reaction of the OH⁻ ion with Ge(GeH3)2(SiH3)-H (a cluster model of SiGe) in water that breaks the Ge-H bond, direct mechanism with no adduct intermediate, 3 additional explicit waters, etchant concentration 1 mol/L by LC-ωPBE-D3(BJ)/SMD//B3LYP-D4 (remark: this method missed its lab check; ωB97M-V's barriers for Ge and SiGe are far above those from measured etch rates) → Gibbs energy barrier at 25 °C (largest rise from the reactants or any minimum reached first) 132.0 kJ/mol, log10 of the Eyring rate per bond in s⁻¹ (25 °C, 1 mol/L of etchant) -10.3
MeSH adsorbed on W(110), with half a layer of O in threefold hollows (2×1), molecularly adsorbed at 0.88 per nm² by vdW-DF2 (remark: not checked against measurements; at best metastable, as a reacted form is lower in r2SCAN+rVV10) → adsorption energy (negative if bound) -0.71 eV
zinc selenide (ZnSe), tin substitutional on zinc, net charge +2 per defect, number density 1 x 10^20/cm^3, scattering by free charge carriers excluded by HSE06 (partly with r2SCAN force constants) + T-matrix and Boltzmann transport (remark: the same calculation in r2SCAN missed its lab check on dopants that give free carriers; the change in the bonds probably reaches beyond the atoms calculated) → mean phonon-defect scattering rate from the mass change alone (0.5 THz) 0.013 ns⁻¹, mean phonon-defect scattering rate from the mass change alone (1 THz) 0.38 ns⁻¹, mean phonon-defect scattering rate from the mass change alone (1.5 THz) 7.2 ns⁻¹, mean phonon-defect scattering rate from the mass change alone (2 THz) 20 ns⁻¹, mean phonon-defect scattering rate from the mass change alone (3 THz) 11 ns⁻¹
silicon (Si), chlorine at an interstitial site, q = +1, no scattering by free electrons or holes by r2SCAN + T-matrix and Boltzmann transport (remark: this method missed its lab check on dopants that give free carriers; rough, as an atom is too loosely held to be harmonic) → lattice thermal conductivity at 300 K (1e17 defects/cm³) 165 W/(m K), lattice thermal conductivity at 300 K (1e18 defects/cm³) 163 W/(m K), lattice thermal conductivity at 300 K (1e19 defects/cm³) 148 W/(m K), lattice thermal conductivity at 300 K (1e20 defects/cm³) 96.7 W/(m K), lattice thermal conductivity at 300 K (1e21 defects/cm³) 39.6 W/(m K)
single rhodium adatom on suspended monolayer GaS without defects by RPBE on r2SCAN+rVV10 geometries (remark: not checked against measurements; may not be converged; a trap on the path costs more to leave) → barrier to pass through the sheet from where it lands 0.28 eV
the transition state in the aqueous cleavage of the Ge-Ge bond of GeH2(GeH3)-GeH3 (a cluster model of germanium) by water (helped by HF), 3 further explicit waters, etchant at 1 mol/L, direct path with no adduct; at this point: Ge-O forms, Ge-Ge breaks and H transfer by ωB97M-V/SMD//B3LYP-D4 → Ge-Ge Wiberg bond order (bond to the leaving group) 0.08, intrinsic atomic orbital charge on the central Ge 0.62 e, intrinsic atomic orbital charge on the leaving Ge -0.27 e, Ge-O Wiberg bond order (forming bond) 0.54
gaseous GeCl3Br, name: bromotrichlorogermane by ωB97X-D3(BJ) → Ge-Cl distance (center to ligand) 2.111 Å, Ge-Br distance 2.255 Å, Br-Ge-Cl angle 110 degrees, Cl-Ge-Cl angle 109 degrees
hydroxylated α-Al2O3(0001) surface with 15.3 bridging OH groups per nm², band of the bend of OH bonded to two Al and Hf (mixed with the rock of CH3 bonded to O; the highest in wavenumber of 3 such; one mode per cell) at the reacting site after the step O-H* + Hf(MeCp)2Me(OMe) → O-Hf(MeCp)2(OMe)* + CH4, computational cell 1.4 nm² in area by r2SCAN+rVV10 (remark: such values missed their lab check in r2SCAN+rVV10; the product may have lower forms) → harmonic wavenumber 1154 cm-1
gaseous Zr(MeCp)(OEt)3 by PBE0-D3(BJ) → dipole moment 1.32 D, HOMO energy -6.64 eV, calculated HOMO-LUMO gap 6.41 eV, zero-point energy 845.0 kJ/mol, standard entropy at 298 K 638 J/(mol K), harmonic wavenumber of the strongest infrared band 1193 cm-1
SiHI2 adsorbed on (112)-oriented, Si-terminated tetragonal MoSi2 after prior adsorption of 12.1 O atoms/nm², slab area 1.24 × 10⁻¹⁴ cm² per cell by rev-vdW-DF2 (remark: the surface itself rearranges; the layer has a lower arrangement that the search missed; may include a further rebuilding of the surface) → net Bader charge on the adsorbate -0.02 e, work function change on adsorption -0.46 eV, highest harmonic wavenumber of the adsorbate 2126 cm-1
the (22-41)[1-100] symmetric tilt grain boundary in hcp Hf by PBEsol + Landauer transport (remark: the same calculation in r2SCAN missed its lab check; may depend on the cell's size) → specific resistance 1.15 fΩ m², mean electron reflection probability 37.8 %, Landauer conductance per area 0.3288 ×10¹⁵ S/m²
amorphous Ga2O3, Ga atom (neighbours O at 1.86, 1.91, 1.91 and 1.92 Å; nearest metal Ga at 2.82 Å; 1.78 Å from the defect) at an O vacancy holding one H (charge 0; as H on metal; the missing O was bonded to 3 Ga; nearest metals Ga at 1.4 Å, Ga at 1.8 Å, Ga at 2.6 Å, Ga at 3.4 Å and Ga at 3.5 Å) by HSE06 on r2SCAN geometries (remark: not checked against measurements; a learned potential made the glass; this method's Ga and In couplings were 30 to 70% too small in two measured radicals; the isotropic part lacks core polarization; this form is never the stable one in HSE06) → isotropic ⁶⁹Ga hyperfine coupling 344 MHz, principal ⁶⁹Ga hyperfine value (smallest in size) 312 MHz, principal ⁶⁹Ga hyperfine value (middle in size) 319 MHz, principal ⁶⁹Ga hyperfine value (largest in size) 402 MHz
gaseous Hf(Si(OSiH3)3)Cp2Cl by ωB97X-D3(BJ) → dipole moment 4.59 D
adsorbed (CH3)3CN on the Si-terminated (112) surface of tetragonal WSi2, slab area 1.24 × 10⁻¹⁴ cm² per cell by rev-vdW-DF2 (remark: not checked against measurements) → mean formation energy per adsorbate (0.8 per nm², against CH4(g), NH3(g) and H2(g)) 1.74 eV, mean formation energy per adsorbate (1.6 per nm², against CH4(g), NH3(g) and H2(g)) 1.77 eV, mean formation energy per adsorbate (2.4 per nm², against CH4(g), NH3(g) and H2(g)) 1.97 eV, mean formation energy per adsorbate (3.2 per nm², against CH4(g), NH3(g) and H2(g)) 2.07 eV, mean formation energy per adsorbate (4.0 per nm², against CH4(g), NH3(g) and H2(g)) 2.48 eV
OH-terminated amorphous HfO2 (6.7 OH nm⁻²), C atom (bonded to 2 H and 2 C; 0.3 Å above the adsorbate-free surface's top heavy atom) of intact adsorbed BuSH, adsorbed at a surface density of 0.84 × 10¹⁴ per cm² by r2SCAN ΔSCF on r2SCAN+rVV10 geometries (remark: its lab check passed, but had no case like this; one small patch, and a learned potential made the glass) → core-level C 1s binding energy (from the vacuum level of the adsorbate-free surface, calibrated to one measured line) 289.74 eV
ruthenium aluminide (RuAl) in Pm-3m, #221, freestanding 1.9 nm (110) film, slab of 9 atomic layers, ordered O adlayer (7.9 atoms/nm²) on the top surface by PBEsol on rescaled r2SCAN geometries (remark: functionals differ widely on its moments) → largest atomic magnetic moment 0.00 μB
IrCl3 + H2 → IrH2Cl3 (gas phase, oxidative addition) by CCSD(T)//ωB97X-D3(BJ) (remark: the same calculation in ωB97M-V missed its lab check on transition metals' reaction enthalpies; a species has a lower, rearranged form; strong spin-orbit coupling is left out) → reaction enthalpy at 298 K -66.3 kJ/mol
O-covered Mo(110) (0.50 ML, threefold sites, 2×1), N atom (bonded to 4 Mo of the surface) of adsorbed atomic N, adsorbed at a surface density of 0.89 × 10¹⁴ per cm² by PBEsol ΔSCF on r2SCAN+rVV10 geometries (remark: not checked against measurements) → core-level N 1s binding-energy shift (relative to N bonded to 3 H in gaseous NH3, after adding the adsorbate-free surface's work function) -3.13 eV
4H-SiC(0001) with 1 ML of H atop the surface Si atoms, band of the rock of CH3 bonded to Si (the highest in wavenumber of 3 such; 3 modes per cell) at the reacting site after the step Si-H* + SiMe3(NMe2) → Si-SiMe3* + HNMe2, computational cell 1.0 nm² in area by DFT-PBEsol (remark: not checked against measurements; the product may have lower forms) → infrared intensity (per cell, field normal to the surface) 44 km/mol
amorphous indium gallium zinc oxide with an atomic ratio of In:Ga:Zn = 1:1:2, Zn atom (bonded to 3 O; 3.44 Å from the defect) at an O vacancy holding two H (charge 0; as two H on metals; the missing O was bonded to 1 In, 1 Ga and 2 Zn; nearest metals In at 1.9 Å, Zn at 2.4 Å, Zn at 2.4 Å, Ga at 2.7 Å and Zn at 3.4 Å) by LAK on r2SCAN geometries (remark: such values missed their lab check; a learned potential made the glass; includes a lasting rearrangement of the glass) → quadrupole coupling C_Q of ⁶⁷Zn 51.6 MHz
amorphous SiC:H with a hydrogen content of 42 at.% (simulation cell Si40C44H60), reaction Si-H + NH3 → Si-NH2 + H2 of one molecule with one Si-H bond, local environment of one 1.49 Å bond selected for an energetically low transition state: target Si linked to 1 H and 3 C, outgoing H to 1 Si by r2SCAN+rVV10 (remark: the glass is a bond-switching model; the highest of 2 saddles) → calculated gap of the cell at Γ (at the transition state) 3.01 eV
aqueous cleavage of the Zn-O bond of Zn(OH)(H2O)2-OSn(OH)3 (a cluster model of an oxide of In, Ga, Zn or Sn, such as IGZO or ITO) by acid hydrolysis with H3O⁺, 3 additional explicit water molecules, 1 M etchant, hydrolysis by r2SCAN-D4/SMD//B3LYP-D4 (remark: this method missed its lab check; the change with temperature is unreliable; a structure keeps a stray imaginary mode; the metal has fewer neighbors than in many solids, so may react far more easily than its film; the metal may hold too few waters; ωB97M-V's barriers on metals are below measured ones; forms with a further bridge, which can be much lower, were left out) → log10 of the Eyring rate per bond in s⁻¹ (80 °C, 1 mol/L of etchant) 7.9, log10 of the Eyring rate per bond in s⁻¹ (160 °C, 1 mol/L of etchant) 8.5
Pb segregated at the Σ9 (221)[1-10] symmetric tilt grain boundary in fcc Au, area per solute atom of 0.77 nm² by DFT-r2SCAN (remark: only its sign was checked against measurements) → Rice-Wang change in the work of separation per solute atom (negative if embrittling) (solute at its most stable site on either fracture surface) -0.96 eV, change in the work of separation per area (solute at its most stable site on either fracture surface) -0.20 J/m²
As_Sn defect in a free-standing 1T-SnS2 monolayer by DFT-HSE06 (remark: the defect holds the carrier little better than the perfect sheet does; such values missed their lab check) → transition level above valence band (+2/+1) -0.54 eV, transition level below conduction band (+2/+1) 3.07 eV, transition level relative to the vacuum level (+2/+1) -7.99 eV
initially clean anatase TiO2(101) after adsorption of 0.9 HCl/nm², reaction HCl(g) → HCl(surface, split or whole), periodic surface cell, 1.16 nm² in area by HSE06//r2SCAN+rVV10 (remark: not checked against measurements) → mean reaction energy (from zero up to this coverage) -0.79 eV
missing oxygen atom in amorphous In-Ga-Zn oxide with In, Ga and Zn in the atomic ratio 3:2:1, 174-atom cell, configuration 7 by DD-PBE0 + transition-state theory with r2SCAN prefactors (remark: a learned potential made the glass; not checked against measurements) → log10 of the defect's diffusivity in cm²/s (at 100 °C, Fermi level at the conduction band minimum, with trapping at charge 0) -21.5, log10 of the defect's diffusivity in cm²/s (at 200 °C, Fermi level at the conduction band minimum, with trapping at charge 0) -17.0, log10 of the defect's diffusivity in cm²/s (at 300 °C, Fermi level at the conduction band minimum, with trapping at charge 0) -14.1, log10 of the defect's diffusivity in cm²/s (at 400 °C, Fermi level at the conduction band minimum, with trapping at charge 0) -12.1
nickel disilicide (NiSi2), close-packed A-step edge (square microfacet) on the (111) face, fluorite structure, unreconstructed, Si-Ni-Si trilayer-terminated terraces, single-layer step, vicinal (112) surface, terrace width 8.8 Å, most stable edge termination in PBEsol at mid-range chemical potentials, lowest-coordinated atom 5-fold Si, stoichiometric by RPBE on rescaled PBEsol geometries (remark: such dipoles came out smaller than the few measured ones) → step dipole moment per period (positive if it lowers the work function) -0.207 D
CuAu-I ordered In0.5Ga0.5As in P-4m2, #115, phosphorus substitutional on arsenic neighboring a vacant arsenic site, alloy with ordered site occupancies, in the most stable geometry found along its diffusion pathway by DFT-HSE06 (remark: a rival form or path lies close; not checked against measurements) → lowest principal value of the elastic dipole (positive if it expands the crystal) (charge +1, Fermi level at the valence band top) -12.4 eV, middle principal value of the elastic dipole (positive if it expands the crystal) (charge +1, Fermi level at the valence band top) -6.0 eV, highest principal value of the elastic dipole (positive if it expands the crystal) (charge +1, Fermi level at the valence band top) 2.2 eV
aqueous-phase [Zn(C3H6NO3)(H2O)4]+, octahedral, singlet, ligand bound by 1 amine N and 1 carboxyl O, protonated at alcohol O; ligand, in any protonation state: L-serinate by ωB97M-V/SMD//B3LYP-D4 with no outer waters → Wiberg bond order from Zn to the ligand's carboxyl O 0.13, Wiberg bond order from Zn to the ligand's amine N 0.15, lowest Wiberg bond order from Zn to water 0.09, highest Wiberg bond order from Zn to water 0.11
neutral Br atom interacting with a neutral Nb atom in vacuum, lowest electronic state found, relative to the separated-atom limit by scalar-relativistic ωB97M-V (remark: not checked against measurements) → interaction energy (0.7 Å apart) 688.5 eV, interaction energy (0.8 Å apart) 428.9 eV, interaction energy (0.9 Å apart) 277.1 eV, interaction energy (1 Å apart) 181.3 eV, interaction energy (1.1 Å apart) 119.5 eV, interaction energy (1.2 Å apart) 79.24 eV
formation of cyclo[CH2CH2CH2CH2CH]* and H* from cyclo[CH2CH2CH2CH2CH2]* on the Rh(211) facet by rev-vdW-DF2 (remark: not checked against measurements) → reaction energy (each species adsorbed separately) -0.42 eV
reaction RuH4(g) + e⁻ → RuH3(g) + H⁻(g) by PBE0-D3(BJ)//ωB97X-D3(BJ) (remark: not checked against measurements) → thermochemical threshold energy at 0 K 2.20 eV